{"compound": "amorphous B40H40C20 at 1.297 g/cm³", "method": "r²SCAN", "remark": "a learned potential made the glass", "static relative permittivity": 4.967}
{"compound": "amorphous Al0.68Mg0.32O1.025N0.21", "method": "r²SCAN", "remark": "a learned potential made the glass", "static relative permittivity": 8.796}
{"compound": "amorphous Si54B46 oxide", "method": "r²SCAN", "remark": "a learned potential made the glass", "static relative permittivity": 3.602}
{"compound": "amorphous Al0.7Mg0.3O0.606N0.496", "method": "r²SCAN", "remark": "a learned potential made the glass", "static relative permittivity": 9.998}
{"compound": "amorphous 72.4Ta2O5–15.5GeO2–12.1TiO2 (mol%)", "method": "r²SCAN", "remark": "a learned potential made the glass", "static relative permittivity": 18.318}
{"compound": "amorphous As15Ge10Se69S6", "method": "r²SCAN", "remark": "a learned potential made the glass", "static relative permittivity": 8.470}
{"compound": "amorphous Hf90Al10 oxide", "method": "r²SCAN", "remark": "a learned potential made the glass", "static relative permittivity": 17.763}
{"compound": "amorphous 61Al2O3–39Nb2O5 (mol%)", "method": "r²SCAN", "remark": "a learned potential made the glass", "static relative permittivity": 13.415}
{"compound": "amorphous Ta90Lu10 oxide", "method": "r²SCAN", "remark": "a learned potential made the glass", "static relative permittivity": 19.998}
{"compound": "amorphous Hf0.52Y0.48O0.826N0.623", "method": "r²SCAN", "remark": "a learned potential made the glass", "static relative permittivity": 23.893}
{"compound": "amorphous Si0.55Al0.45O0.944N0.554", "method": "r²SCAN", "remark": "a learned potential made the glass", "static relative permittivity": 7.799}
{"compound": "amorphous La40Zr31Ti29 oxide", "method": "r²SCAN", "remark": "a learned potential made the glass", "static relative permittivity": 23.973}